First-principles data

compound; space group; system; functional; result
tetragonal KLaZr2O6; I-42m; -; DFT-PBEsol; mean atomic volume 13.7 A^3/atom
rhombohedral ordered CdSe0.5Te0.5; R3m; -; DFT-PBEsol; bulk modulus 46 GPa
H12CuSnN2O6; P-1; -; DFT-r2SCAN; maximum spin magnetic moment on a single atom 0.660 Bohr magnetons
rhombohedral ordered Cd0.8Zn0.2O; R-3m; (0001) in-plane biaxial strain of +0.8%; DFT-PBEsol; mean atomic volume 12.4 A^3/atom